DFT results

With r2SCAN+U, we obtain for double perovskite MnNiO6Sm2 a bulk modulus B0 of 186 GPa.
Calculations on the (1 0 0) surface of F12HgLi2Sn2 (Cmm2, no. 35) with r2SCAN+rVV10 yield a specific surface energy of 0.3 J m-2.
Calculations on Cl4I2LaY (R32, no. 155) with an estimate of Ce³⁺'s light (r2SCAN+U ΔSCF and a learned potential's force constants, scaled to measurement) yield an estimated Ce³⁺ 5d→4f emission energy of 3.09 eV.
Calculations on Ca7Bi2S10 (P-1) with r²SCAN yield a calculated density of 3.63 g/cm3, a formation energy with respect to competing phases of 49 meV atom⁻¹ and an atomization energy per atom of 4.44 eV per atom.
Calculations on CuSc2Si (P2_1/m, no. 11) with r2SCAN+rVV10 yield an average volume per atom of 18 Å³ per atom.
Calculations on the (0 0 1) surface of Mo2O8Th (P2_1/c, no. 14) with r²SCAN yield an E_vac − E_VBM of 7.9 eV.
With r²SCAN, we obtain for B6O (R-3m, no. 166) a theoretical band gap Eg of 2.1 eV.
With r2SCAN+rVV10, we obtain for half-Heusler LiZnAs (F-43m) an average volume per atom of 17 Å³ per atom.
With r2SCAN+rVV10, we obtain for Bi2C3HfTa3 (P3m1, no. 156) a magnetic moment of 0.0 μ_B/atom.
With r²SCAN, we obtain for Ge3Ta5 (I4/mcm, no. 140) an enthalpy of formation of -0.4 eV per atom.
Calculations on the (3 1 0) surface of ordered Mg0.8Zn0.2O (I4/m, no. 87) with r2SCAN+rVV10 yield an E_vac − E_VBM of 5.0 eV.
Calculations on the (3 1 0) surface of Hf5N4 (I4/m, no. 87) with r²SCAN yield an E_vac − EF of 2.8 eV.
With r2SCAN+rVV10, we obtain for the (1 0 -1) surface of As3Hf3K2P4Pd9 (P2_1/m, no. 11) (remark: perhaps lowered by a distortion) a specific surface energy of 1.1 J m-2.
With r²SCAN, we obtain for the (1 0 0) surface of Ta5Zn (Cmmm, no. 65) a specific surface energy of 2.5 J m-2.
Calculations on interstitial H in Al2SbAs (C2) with the study of a defect (r2SCAN+rVV10, against HSE06's band edges) yield a defect formation enthalpy at mid-gap EF under the growth conditions most favourable to the defect of 1.53 eV.
Calculations on Ga4Ge6N14Zn3 (P3, no. 143) with r²SCAN yield a theoretical band gap Eg of 2.4 eV.
Calculations on ordered W0.5Mo0.5Te2 (Pnma, no. 62) with vdW-DF-cx yield a calculated density of 8.85 g/cm3 and a formation energy with respect to competing phases of 10 meV atom⁻¹.
Calculations on Ge3Mn2O18Sr6Ti (P3m1, no. 156) (ion: H, by: interstitial, directions: 1) with a learned potential (on structures that it relaxed and DFT didn't) yield a MLIP migration barrier of interstitial H along the lowest-energy path of 0.35 eV.
With r2SCAN+rVV10, we obtain for the (0 0 1) surface of ordered Na0.5Li0.5SnN (Pmn2_1, no. 31) (remark: may be polar) a specific surface energy of 0.7 J m-2.
With HSE06, we obtain for Cu8GdMg3SbSe12Si4Te3 (Pm, no. 6) a theoretical band gap Eg of 1.0 eV.
Calculations on the (1 1 -1) surface of CdRb2S4Sn (C2/c, no. 15) with r²SCAN yield a specific surface energy of 0.3 J m-2.
Calculations on F4K3O2TiTl (I4mm, no. 107) with r2SCAN+rVV10 yield a calculated density of 4.37 g/cm3 and an atomization energy per atom of 4.61 eV per atom.
Calculations on C3Ta2W (P-3m1, no. 164) with r²SCAN yield an average volume per atom of 11 Å³ per atom.
With r2SCAN+rVV10, we obtain for Au2Br3KRb4 (P4/mmm, no. 123) an average volume per atom of 33 Å³ per atom.